Ti5CuBi3 (P63/mcm) by DFT (r2SCAN) → modulus of the bismuth nuclear quadrupole coupling e²Qq/h 155 MHz, highest Bi NQR frequency 25.1 MHz
AgCu₄Pd (Cmmm, no. 65) by DFT (r2SCAN) → ħω_p 6.94 eV, RMS Fermi velocity 9.37 ×10⁵ m/s, figure of merit ρ_0λ 9.92 ×10⁻¹⁶ Ω m², minimum plasma frequency 6.65 eV, Drude plasma energy (maximum over directions) 7.15 eV, ρλ along the most favorable axis 9.30 ×10⁻¹⁶ Ω m²
Bi₆Sr₄Se₁₃ (P2₁/m, no. 11) by r2SCAN+rVV10 shifted to the HSE06 gap → n_∞ 3.48, high-frequency dielectric constant 12.1, index of refraction n for 589 nm light 4.56, birefringence Δn at long wavelengths 0.484, 589 nm birefringence 1.353, photon energy at which the direct absorption coefficient reaches 1 μm⁻¹ 0.92 eV
Mn₂EuAs₂ (P-3m1, no. 164) by r2SCAN+U → Curie–Weiss temperature -659 K
GaNbTaC (P-6m2, no. 187) by DFT (r2SCAN) → ħω_p 4.70 eV, RMS Fermi velocity 5.52 ×10⁵ m/s, figure of merit ρ_0λ 13.5 ×10⁻¹⁶ Ω m², minimum plasma frequency 2.71 eV, Drude plasma energy (maximum over directions) 5.43 eV, ρλ along the most favorable axis 10.5 ×10⁻¹⁶ Ω m²
HfAg₃RbS₄ (P-43m, no. 215) by r2SCAN+rVV10 → electron band mass 0.35 m_0
ReFeBr₇ (Pc, no. 7) by r2SCAN+U+rVV10 → calculated direct gap E_g^dir 0.78 eV, bandgap calculated with spin–orbit coupling (SOC) 0.73 eV
HfPdKF₇ (Pnna, no. 52) by DFT (r2SCAN) → electric field gradient (EFG) V_zz at potassium nuclei 1.74 ×10²¹ V/m², η of the EFG at K 0.08, modulus of the potassium nuclear quadrupole coupling e²Qq/h 2.54 MHz, highest K NQR frequency 1.27 MHz, electric field gradient (EFG) V_zz at hafnium nuclei 9.71 ×10²¹ V/m², η of the EFG at Hf 0.96